Computed values

## Hf2TaGe6 in C222
HSE03 results
calculated E_gap: 0.00 eV

## Hf2TiGeO8 in P2/m
hybrid DFT (HSE06) results
calculated largest energy gap near the Fermi level: 3.878 eV
calculated E_LUMO − E_HOMO: 3.878 eV

## Nb5Ir4Pd in P4/mmm, (101) surface, 11.2 Å film
DFT (PBEsol) results
workfunction: 4.24 eV

## K2NaInSb2 in Cmce, neutral antimony-site vacancy (V_Sb) (4-fold site), simulation box of 24 atoms
DFT (r2SCAN) results
average outward displacement of the defect's nearest neighbors: -0.112 Å
largest displacement of a host atom: 0.182 Å

## Cr12FeRu2 in I4/m
TM results
net magnetization: 0.16 μB/atom

## Pb5CdS6 in P-3m1
PET-MAD-S 1.6 (machine-learned potential) results
lowest zone-center optical phonon frequency (negative if imaginary): 27.81 cm^-1

## Sc2InN3 in P4/mmm, neutral N vacancy (next to 4 In and 2 Sc), 48-atom cell, from the pure elements
DFT (PBEsol) results
energy of formation: 1.41 eV

## Y2Fe2CSi2 in C2/m
DFT (LDA) results
remark: doubtful: it includes the strain energy of another functional's geometry
formation enthalpy: -0.82 eV/atom

## PtCu2Al2 in P3m1, (11-20) slab, film thickness 8.1 Å
HISS+SOC results
near-Fermi-level density of states (DOS, window half-width ≈ 0.2 eV): 0.334 states/eV per atom

## Zr5In3 in P63/mcm
rMS-RPBEl results
near-Fermi-level density of states (DOS, window half-width ≈ 0.4 eV): 1.027 states/eV per atom

## Cd4SiGe3P4As4 in P1
SevenNet-l3i5 (machine-learned potential) results
K0: 59 GPa

## LiYbCu2P2 in P-3m1
DFT (PBEsol) results
near-Fermi-level density of states (DOS, window half-width ≈ 0.4 eV): 1.859 states/eV per atom